MgB50C2 (P-42m)
functional: r2SCAN meta-GGA
heat of formation: -0.05 eV atom⁻¹

La3NbS5 (C2/m)
functional: r2SCAN+rVV10
density: 5.37 g/cc
energy relative to competing phases: 107 meV per atom
cohesive energy per atom: 6.02 eV atom⁻¹
density of states at the Fermi level: 0.34 per eV per atom

Sr3O2 (Pmmn)
functional: r2SCAN meta-GGA
density: 4.09 g/cc
energy relative to competing phases: 48 meV per atom
cohesive energy per atom: 4.55 eV atom⁻¹
density of states at the Fermi level: 0.24 per eV per atom

NiSbO(PO4) (P212121)
functional: r2SCAN+U+rVV10
maximum local moment m_max: 1.70 μ_B
net magnetization: 0.00 T
E(lowest non-FM order) − E(FM): -3 meV per magnetic atom